Computed values

Formula & Space group & System & Functional & Remark & Result \\
\hline
β-Si3N4(0001) with 6.0 NH2 and 6.0 NH per nm² & - & gain peak (mostly the antisymmetric C-H stretch of CH3 bonded to Si) in the infrared difference spectrum (after less before, reacting groups only, field normal to the surface, 20 cm-1 line width) of the step N-H* + SiMe2(NMe2)2 → N-SiMe2(NMe2)* + HNMe2, 1.5 nm² cell & r2SCAN+rVV10 & such values missed their lab check in r2SCAN+rVV10; the product may have lower forms & harmonic wavenumber 3089 cm-1 \\
adsorbed C2H6 on bare Pt(111) & - & intact molecule, surface coverage 0.94 nm^-2 & vdW-DF2 & the same calculation in r2SCAN+rVV10 missed its lab check & adsorption energy (negative if bound) -0.25 eV \\
reaction [Zn(C2H7NO)(H2O)4]²⁺ ⇌ [Zn(C2H7NO)(OH)(H2O)]⁺ + 2 H2O + H⁺ in aqueous solution & - & ligand, in any protonation state: ethanolamine & ωB97M-V/SMD//B3LYP-D4 with 12 explicit outer waters plus a DLPNO-CCSD(T) correction found without them & the same calculation in ωB97M-V/SMD missed its lab check; the method's mean absolute error on like measurements is 1.9 log units & pKa at 25 °C 9.3 \\
A-La2O3 & - & v_La defect, total magnetic moment 1 μB for q = 0 and 0 μB for q = -1, metastable configuration at q = -1 & DD-r2SCAN & the same atoms are lower as another defect; such values missed their lab check & effective phonon energy (charge 0, along the 0/-1 configuration coordinate) 27 meV; relaxation energy (charge -1, from the geometry of charge 0) 1.58 eV; Huang Rhys factor (charge -1, from the geometry of charge 0) 48; effective phonon energy (charge -1, along the 0/-1 configuration coordinate) 30 meV; emission width at 0 K (electron capture at charge 0) 0.55 eV \\
orthorhombic TiSi & Pnma & (1 0 1) surface, outer planes as cut: TiSi/Si/Si/Si at depths of 0.0/0.4/1.2/1.5 Å, axes: 6.5 × 3.6 × 5.0 Å & RPBE//rev-vdW-DF2 & not checked against measurements & work function 4.21 eV \\
β-Ga2O3 & C2/m & Br migration by the interstitial mechanism, path: the lowest for long-range travel along one line, charge +1 & PBEsol & not a true saddle in this method; not checked against measurements & lowest principal value of the saddle's elastic dipole less the ground state's orientation average (positive if it expands the crystal) -9.6 eV; middle principal value of the saddle's elastic dipole less the ground state's orientation average (positive if it expands the crystal) -5.1 eV; highest principal value of the saddle's elastic dipole less the ground state's orientation average (positive if it expands the crystal) 2.7 eV \\
wurtzite GaN & P63mc & N on Ga's site, charge +3, spin 1/2, about Cs symmetry, nucleus: Ga with 4 N at 1.94 to 1.96 Å, 3.49 Å from the atom with the most spin & HSE06 & the isotropic part lacks core polarization & isotropic ⁶⁹Ga hyperfine coupling a -8.51 MHz; axial ⁶⁹Ga hyperfine coupling b (A∥ = a + 2b) 0.49 MHz \\
gaseous CrOCl4⁻ & - & doublet, anion of: tetrachlorooxochromium & ωB97X-D3(BJ) & - & zero-point energy 0.251 eV; lowest harmonic wavenumber 46 cm-1; highest harmonic wavenumber 1186 cm-1 \\
gaseous Si(SiMe3)Cl2 & - & name: dichloro(trimethylsilyl)silicon & ωB97M-V without VV10//ωB97X-D3(BJ) & - & dipole moment 3.01 D \\
gas-phase dissociative ionization e⁻ + TiF3(NMe2) → TiF3 + NMe2⁺ + 2 e⁻ & - & - & ωB97M-V//ωB97X-D3(BJ) & not checked against measurements; a ground state's spin is unsure; the ion is taken intact, though it has a lower isomer & thermochemical threshold energy at 0 K 11.84 eV \\
180° ferroelectric domain wall on (110) in tetragonal PbTiO3 & - & -1% in-plane biaxial strain, polar axis out of plane & LDA on r2SCAN+rVV10 geometries & not checked against measurements; may not be converged with the cell's length & barrier for the whole wall to move one step 233.7 mJ/m² \\
4H-SiC & P63mc & H_i-C_Si pair, at the k site of Si, total magnetic moment 1 μ_B for q = 0 and 0 μ_B for q = -1 & r2SCAN + one-dimensional multiphonon theory with HSE06 coupling & such values missed their lab check badly, and real capture can be far faster & direct multiphonon capture cross-section at 300 K (electron capture at charge 0) 4.2e-14 cm² \\
low-density amorphous SiO2 & - & reaction Si-O + HF → Si-F + H-O of one molecule with one Si-O bond, at one Si–O–Si linkage of 160°, 1.63 Å breaking bond selected for a low-energy final state, target Si bonded to 4 O, leaving O to 2 Si & rev-vdW-DF2 on r2SCAN+rVV10 geometries & not checked against measurements; the glass is a bond-switching model & energy of the molecule beside the bond before it reacts (relative to the free gas and the empty glass) -0.39 eV \\
O interstitial in an amorphous In-Ga mixed oxide (In:Ga = 3:1 by moles of metal) & - & charge -2, as an oxide ion, with O bonded to In at 2.07 Å, In at 2.08 Å, In at 2.16 Å, In at 2.20 Å & r2SCAN & a learned potential made the glass & highest harmonic wavenumber of the defect's atoms, with the host held 579 cm-1; Bader charge of that O -1.28 e \\
amorphous In-Ga-Zn oxide (In:Ga:Zn = 3:1:2) & - & O atom (bonded to 3 In and 1 Ga; to 1 In, 1 Ga and 1 Zn without the defect; 3.98 Å from the defect) at interstitial H (charge -1; as H on metal; nearest metals Zn at 1.7 Å, In at 1.9 Å, Ga at 2.4 Å, Zn at 3.2 Å and In at 3.3 Å) & LAK on r2SCAN geometries & such values missed their lab check; a learned potential made the glass; usually not the lowest form at this charge & quadrupole coupling C_Q of ¹⁷O 1.99 MHz \\
gas-phase dissociative ionization e⁻ + SiH3(NEt2) → SiH3⁺ + NEt2 + 2 e⁻ & - & - & ωB97M-V//ωB97X-D3(BJ) & not checked against measurements & thermochemical threshold energy at 0 K 11.75 eV \\